Calculated properties

LiTiRhPb (F-43m), +1% uniaxial strain along [001], other dimensions held by GGA-PBEsol (remark: without LO-TO splitting) → highest optical phonon frequency at Γ 382 cm^-1